Calculated properties

Crystal & Case & Theory & Remark & Deformation energy of the surface [eV] & Deformation energy of the adsorbate [eV] & Interaction energy of the deformed adsorbate and surface [eV] & Nonlocal dispersion term of the adsorption energy [eV] \\
\hline
trimethyl(pyrrolidino)silane adsorbed on amorphous SiO2 with 4.1 OH per nm² & not dissociated, surface concentration 0.69E14 cm-2 & r2SCAN+rVV10 & one small patch, and a learned potential made the glass; the surface is metastable, as it has a lower form; at best metastable, as a reacted form is lower in r2SCAN+rVV10 & 0.36 & 0.12 & -1.64 & -0.44 \\